DFT results

* SiC (P63mc), He interstitial at the C core of the vacancy-type Frank partial, 4H polytype, b = 1/4[0001], ξ along ⟨11-20⟩, faulted (0001) plane, lowest-energy core among those searched, 12.3 Å line length per defect: r2SCAN distance from He to its nearest atom (at the core, charge 0) 2.12 Å, Löwdin charge of He (at the core, charge 0) 0.06 e, distance of its best site from the core's centre (charge 0) 3.1 Å, excess Voronoi volume of its best site in the clean core (charge 0) 7.0 %